## Mg4BiAsN6 (space group Cm), on the lattice of Mg4BiSbN6
PBEsol results
remark: without LO-TO splitting
top zone-centre optical mode: 720 1/cm

## Hg2Zn4Se2TeS3 (space group C2)
r²SCAN results
remark: without LO-TO splitting
top zone-centre optical mode: 291 1/cm